triclinic GeV$_2$O$_6$ (P$\bar{1}$, triclinic), at T = 600 K
functional: r²SCAN+U
cubic force at classical thermal amplitudes (% of harmonic): 20
% of heat-carrying phonon scattering from 4ph processes: 8
tunnelling contribution as a percentage of thermal conductivity: 12

orthorhombic Cu$_2$SiS$_3$ (Fdd2, orthorhombic), at T = 300 K
functional: DFT (r2SCAN)
cubic force at classical thermal amplitudes (% of harmonic): 20
% of heat-carrying phonon scattering from 4ph processes: 13

tetragonal Sr$_2$CuFeO$_3$S (P4/nmm, tetragonal), at T = 300 K
functional: DFT (r2SCAN)
cubic force at classical thermal amplitudes (% of harmonic): 17
% of heat-carrying phonon scattering from 4ph processes: 17
tunnelling contribution as a percentage of thermal conductivity: 13

cubic Ir$_3$Sn$_7$ (Im$\bar{3}$m, cubic), at T = 600 K
functional: DFT (r2SCAN)
cubic force at classical thermal amplitudes (% of harmonic): 23
% of heat-carrying phonon scattering from 4ph processes: 7
tunnelling contribution as a percentage of thermal conductivity: 15

rhombohedral BiFe$_2$ScO$_6$ (R3, rhombohedral), at T = 300 K
functional: r²SCAN+U
cubic force at classical thermal amplitudes (% of harmonic): 16
% of heat-carrying phonon scattering from 4ph processes: 8
tunnelling contribution as a percentage of thermal conductivity: 13

CaSnF6 (R-3), at 300 K
functional: DFT (r2SCAN)
cubic force at classical thermal amplitudes (% of harmonic): 19
% of heat-carrying phonon scattering from 4ph processes: 39
tunnelling contribution as a percentage of thermal conductivity: 31

orthorhombic CsYCdTe$_3$ (Cmcm, orthorhombic), at T = 300 K
functional: r²SCAN+rVV10
cubic force at classical thermal amplitudes (% of harmonic): 22
% of heat-carrying phonon scattering from 4ph processes: 13
tunnelling contribution as a percentage of thermal conductivity: 7

Mg3In2Se6 (R3), at 300 K
functional: r²SCAN+rVV10
cubic force at classical thermal amplitudes (% of harmonic): 21
% of heat-carrying phonon scattering from 4ph processes: 9
tunnelling contribution as a percentage of thermal conductivity: 2

α-Zr (P6$_3$/mmc, hexagonal), at T = 600 K
functional: DFT (r2SCAN)
cubic force at classical thermal amplitudes (% of harmonic): 22
% of heat-carrying phonon scattering from 4ph processes: 8
tunnelling contribution as a percentage of thermal conductivity: 2

triclinic ZnGa$_2$Te$_3$S (P1, triclinic), at T = 300 K
functional: r²SCAN+rVV10
cubic force at classical thermal amplitudes (% of harmonic): 19
% of heat-carrying phonon scattering from 4ph processes: 8
tunnelling contribution as a percentage of thermal conductivity: 1

tetragonal Ba$_3$Sn$_2$O$_7$ (I4/mmm, tetragonal), at T = 300 K
functional: DFT (r2SCAN)
cubic force at classical thermal amplitudes (% of harmonic): 15
% of heat-carrying phonon scattering from 4ph processes: 9
tunnelling contribution as a percentage of thermal conductivity: 5

Ca2Pd3O8 (R-3m), at 600 K
functional: DFT (r2SCAN)
cubic force at classical thermal amplitudes (% of harmonic): 19
% of heat-carrying phonon scattering from 4ph processes: 6
tunnelling contribution as a percentage of thermal conductivity: 3

tetragonal MnOF (P4$_1$2$_1$2, tetragonal), at T = 300 K
functional: r²SCAN+U
cubic force at classical thermal amplitudes (% of harmonic): 15
% of heat-carrying phonon scattering from 4ph processes: 10
tunnelling contribution as a percentage of thermal conductivity: 4

rhombohedral AuInO$_2$ (R$\bar{3}$m, rhombohedral), at T = 300 K
functional: DFT (r2SCAN)
cubic force at classical thermal amplitudes (% of harmonic): 19
% of heat-carrying phonon scattering from 4ph processes: 15
tunnelling contribution as a percentage of thermal conductivity: 0.00

orthorhombic CsPSeS$_2$ (Immm, orthorhombic), at T = 300 K
functional: r²SCAN+rVV10
cubic force at classical thermal amplitudes (% of harmonic): 19
% of heat-carrying phonon scattering from 4ph processes: 20
tunnelling contribution as a percentage of thermal conductivity: 12

rock-salt BaSe, at T = 600 K
functional: r²SCAN+rVV10
cubic force at classical thermal amplitudes (% of harmonic): 27
% of heat-carrying phonon scattering from 4ph processes: 27
tunnelling contribution as a percentage of thermal conductivity: 1

monoclinic CsVS$_2$ (C2/c, monoclinic), at T = 300 K
functional: r²SCAN+rVV10
cubic force at classical thermal amplitudes (% of harmonic): 19
% of heat-carrying phonon scattering from 4ph processes: 15
tunnelling contribution as a percentage of thermal conductivity: 4

tetragonal ScSnNbO$_6$ (P4$_2$nm, tetragonal), at T = 600 K
functional: DFT (r2SCAN)
cubic force at classical thermal amplitudes (% of harmonic): 20
% of heat-carrying phonon scattering from 4ph processes: 9
tunnelling contribution as a percentage of thermal conductivity: 16

rhombohedral Y$_2$ScInS$_6$ (R3, rhombohedral), at T = 300 K
functional: DFT (r2SCAN)
cubic force at classical thermal amplitudes (% of harmonic): 19
% of heat-carrying phonon scattering from 4ph processes: 6
tunnelling contribution as a percentage of thermal conductivity: 9

cubic Ca$_3$P$_2$ (Ia$\bar{3}$, cubic), at T = 300 K
functional: r²SCAN+rVV10
cubic force at classical thermal amplitudes (% of harmonic): 18
% of heat-carrying phonon scattering from 4ph processes: 3
tunnelling contribution as a percentage of thermal conductivity: 9

hexagonal MoN$_2$ (P6$_3$/mmc, hexagonal), at T = 300 K
functional: DFT (r2SCAN)
cubic force at classical thermal amplitudes (% of harmonic): 10
% of heat-carrying phonon scattering from 4ph processes: 1
tunnelling contribution as a percentage of thermal conductivity: 0.00

B-type Sc$_2$O$_3$ (C2/m, monoclinic), at T = 300 K
functional: DFT (r2SCAN)
cubic force at classical thermal amplitudes (% of harmonic): 13
% of heat-carrying phonon scattering from 4ph processes: 9
tunnelling contribution as a percentage of thermal conductivity: 14

RbTlO2 (R-3m), at 300 K
functional: DFT (r2SCAN)
cubic force at classical thermal amplitudes (% of harmonic): 24
% of heat-carrying phonon scattering from 4ph processes: 9
tunnelling contribution as a percentage of thermal conductivity: 6

orthorhombic Mg$_{14}$ZnMnO$_{16}$ (Pmmm, orthorhombic), at T = 600 K
functional: r²SCAN+U
cubic force at classical thermal amplitudes (% of harmonic): 19
% of heat-carrying phonon scattering from 4ph processes: 10

trigonal Sr$_3$Ga$_3$Ge$_2$SbO$_{14}$ (P321, trigonal), at T = 600 K
functional: DFT (r2SCAN)
cubic force at classical thermal amplitudes (% of harmonic): 22
% of heat-carrying phonon scattering from 4ph processes: 28
tunnelling contribution as a percentage of thermal conductivity: 53

tetragonal TaN (I4$_1$md, tetragonal), at T = 300 K
functional: DFT (r2SCAN)
cubic force at classical thermal amplitudes (% of harmonic): 9
% of heat-carrying phonon scattering from 4ph processes: 23
tunnelling contribution as a percentage of thermal conductivity: 0.00

monoclinic NaLaCoWO$_6$ (P2$_1$, monoclinic), at T = 300 K
functional: r²SCAN+U
cubic force at classical thermal amplitudes (% of harmonic): 16
% of heat-carrying phonon scattering from 4ph processes: 6
tunnelling contribution as a percentage of thermal conductivity: 15

vacancy-ordered double perovskite Cs$_2$TeCl$_6$ (Fm$\bar{3}$m, cubic), at T = 300 K
functional: r²SCAN+rVV10
cubic force at classical thermal amplitudes (% of harmonic): 24
% of heat-carrying phonon scattering from 4ph processes: 15
tunnelling contribution as a percentage of thermal conductivity: 22

orthorhombic CuMnSnS$_4$ (Imma, orthorhombic), at T = 600 K
functional: DFT (r2SCAN)
cubic force at classical thermal amplitudes (% of harmonic): 28
% of heat-carrying phonon scattering from 4ph processes: 13
tunnelling contribution as a percentage of thermal conductivity: 12

cubic PtIn$_2$ (Fm$\bar{3}$m, cubic), at T = 300 K
functional: DFT (r2SCAN)
cubic force at classical thermal amplitudes (% of harmonic): 24
% of heat-carrying phonon scattering from 4ph processes: 10
tunnelling contribution as a percentage of thermal conductivity: 1

rhombohedral TiNb$_3$O$_6$ (R$\bar{3}$, rhombohedral), at T = 300 K
functional: r²SCAN+U
cubic force at classical thermal amplitudes (% of harmonic): 13
% of heat-carrying phonon scattering from 4ph processes: 2
tunnelling contribution as a percentage of thermal conductivity: 3

half-Heusler HoNiBi, at T = 300 K
functional: DFT (r2SCAN)
cubic force at classical thermal amplitudes (% of harmonic): 15
% of heat-carrying phonon scattering from 4ph processes: 7
tunnelling contribution as a percentage of thermal conductivity: 1